First-principles data

crystal, symmetry, system, functional, "closest strontium–selenium distance, charge state +1 [Å]", Sr dopant offset from the lattice site at q = +1 [Å]
tetragonal ordered Mg₀.₅Zn₀.₅Se, P4̄m2, "Sr at the Mg position (Sr_{Mg}), ordered alloy", r²SCAN+rVV10, 2.89, 0.36